DFT results

formula	symmetry	case	method	remark	result
ordered PbSnS$_{1.5}$Se$_{0.5}$ (1 1 0) surface	P4mm, No. 99	14.7 Å thick film	HSE06 hybrid DFT	-	mean distance to the nearest neighbour 2.699 Å; distance between the film's outermost nuclei 11.82 Å; shortest distance between two atoms 2.544 Å
Ga4NP2As	P3m1	(11-20) surface, 3.7 Å film	HLE17	-	electron affinity 3.9 eV
B11 AuTi	-	-	BEEF-vdW	-	density of states within about 0.4 eV of the Fermi level 0.618 states/eV per atom
Ni$_{8}$YLa$_{3}$	Cm, No. 8	neutral Va$_\text{La}$ center (next to 1 La, 12 Ni and 3 Y), vs. pure elements, 36 atoms/cell	r2SCAN+SOC	doubtful: it includes the strain energy of another functional's geometry	formation energy -0.1 eV
Co2Cu2Al	R-3m	-	HSEsol	-	density of states within about 0.2 eV of the Fermi level 0.378 states/eV per atom
Ru$_{2}$Mo$_{4}$NbTi	R$\bar{3}$m, No. 166	-	HSE12s	-	calculated band gap 0.0 eV
RhPd3Te6	R3	neutral H interstitial, 30-atom cell, from the pure elements	DFT (PBEsol)	-	formation energy 0.3 eV
TiSi2	P3212	Zr substituting for Ti, 1 in 9	r2SCAN meta-GGA	-	substitution energy 0.4 eV
In$_{4}$GeS$_{3}$ (1 0 0) surface	Pmmn, No. 59	8.3 Å thick film	r2SCAN meta-GGA	-	mean distance to the nearest neighbour 2.607 Å; distance between the film's outermost nuclei 6.032 Å; shortest distance between two atoms 2.524 Å
In2AlGaO6	Cm	-	r2SCAN meta-GGA	-	mean electron effective mass 0.28 electron masses
ordered Sn$_{0.5}$Ge$_{0.5}$Te (0 1 0) surface	Cm, No. 8	6.4 Å thick film	HISS	-	ionization potential 4.9 eV
BaGa2O4	Ama2	Zn substituting for Ga, 1 in 12	DFT (PBEsol)	-	substitution energy 3.3 eV
ordered Cd$_{0.125}$Zn$_{0.875}$S$_{0.875}$Se$_{0.125}$	P3m1, No. 156	Br$_\text{Se}$ center, on 1 of 4 sublattice sites	r2SCAN meta-GGA	-	substitution energy 0.9 eV
TaRb$_{2}$Cl$_{6}$ (1 1 1) surface	Fm$\bar{3}$m, No. 225	17.2 Å thick film	DFT (PBEsol)	-	density of states within about 0.2 eV of the Fermi level 1.040 states/eV per atom
Ge$_{3}$Se$_{2}$Te	P2$_{1}$/m, No. 11	S$_\text{Te}$ center, on 1 of 8 sublattice sites	PET-OMat-S (machine-learned potential)	-	substitution energy -0.3 eV
Hf3ZrC4	Pm-3m	neutral Hf vacancy, 32-atom cell	r2SCAN meta-GGA	doubtful: the cell's symmetry or starting geometry may have kept it from a lower structure	density of states within about 0.4 eV of the Fermi level 0.242 states/eV per atom